{"formula": "Cs2Ag2ThS4", "sg": "C2/m", "xc": "HSEsol", "computed band gap [eV]": 2.3}
{"formula": "MgHfIrGa", "sg": "F-43m", "xc": "HSE06 hybrid DFT", "lattice constant a [Å]": 4.505, "lattice constant c [Å]": 6.372, "density [g/cm³]": 11.93, "mean distance to the nearest neighbour [Å]": 2.759, "mean distance from Ga to its 8 nearest neighbours [Å]": 2.759}